Calculated properties

At the r2SCAN level, Mg2Ge2As3P [C2] shows an electron effective mass of 0.22 m_e.
According to r²SCAN+rVV10, OsTl4O5 [I4] has an electron effective mass of 1.30 m_e.
According to r2SCAN, SrLa4ON4 [I4/m] has an electron effective mass of 0.50 m_e.
At the r²SCAN+rVV10 level, CdDyCsSe3 [Cmcm] shows an electron effective mass of 0.56 m_e.
At the r²SCAN+rVV10 level, SnK4Se4 [Pnma] shows an electron effective mass of 0.41 m_e.
According to r2SCAN, LiHgPO4 [I-4] has an electron effective mass of 0.65 m_e.
At the r2SCAN level, MgPb2Ba3O6 [P-3m1] shows an electron effective mass of 0.50 m_e.
At the r²SCAN+rVV10 level, C3H8N4O2S [P2_1/c] shows an electron effective mass of 7.30 m_e.